formula, space group, method, remark, energy of formation [eV per atom]
Sr4SbAs, #123, PET-OMat-S (machine-learned potential), -, -0.83
GaAuSSe, #24, PBEsol, -, -0.33
LuRu, Pm-3m, PET-OMAD-S (machine-learned potential), -, -0.37
NiRh2CoLa2, #12, r2SCAN, -, -0.41
Pb2SSe, #115, PBEsol, -, -0.29
RhCuNa2Cl6, #146, HSE06, -, -1.25
IrKS2, #160, r2SCAN+D3(BJ)-ATM, doubtful: it includes the strain energy of another functional's geometry, -0.95
B4NP3, #156, PBEsol, -, -0.30
Al4Ta2Sc, #139, rev-vdW-DF2, -, -0.34
Bi2SSe2, #166, PET-OMAD-S+D3(BJ) (machine-learned potential), -, -0.43
Al7P4Sb3, #146, r2SCAN, -, -0.50
Sn3Ga2Ba, #191, TM, doubtful: it includes the strain energy of another functional's geometry, -0.32
TiNi2Al3, P4/mmm, PBEsol, -, -0.60
WBaP3, #12, r2SCAN, -, -0.47
Ba6S5Te, #12, PET-OMAD-S (machine-learned potential), -, -2.03
Cu4Mg4SrBa, #65, revTPSS, doubtful: it includes the strain energy of another functional's geometry, 0.03
Cu2ZnSiS2Te2, C2, HSE06, -, -0.47
Al4CuIr, #97, PET-OMat-S (machine-learned potential), -, -0.41
ZnMgSSe, #9, r2SCAN, -, -1.23
AuNi2CdN, #123, AM05, -, 0.13
ZrMn2As2, I4/mmm, MACE-MPA-0 (machine-learned potential), doubtful: it relaxed to a cell whose proportions differ from the given one's by over 8%, -0.42
ZnCd4Se2Te3, #160, HSE06, -, -0.63
CaSnAs2O8, C2/m, PBEsol, -, -1.76
CdCu2GeSeSTe2, #8, LDA, doubtful: it includes the strain energy of another functional's geometry, -0.22
Sn3CdPb2S6, #12, PBEsol, -, -0.50
Cu2InPd3, #164, optB88-vdW, -, -0.06
alpha′-FeCo, -, HSE06, -, -0.45
MgCd2ZnSe4, Pmm2, vdW-DF-cx, -, -0.73
Bi2Ba2O5, #46, HSE06, -, -1.80
K2Pb2Se3, C2/m, TM, -, -0.76
Pt6GaSb, Fm-3m, PET-OMat-S (machine-learned potential), -, -0.30
LaWF6, Fm-3m, PBEsol, -, -2.80